Simulation summary

Ca2La4In2SO in I4/mmm was studied in r2SCAN+D3(BJ)-ATM (remark: doubtful: the cell and its end members may not have kept one structure), where its CaLa₂InO–CaLa₂InS mixing energy (P4/mmm endmembers as reference) equals -5.745 meV/atom.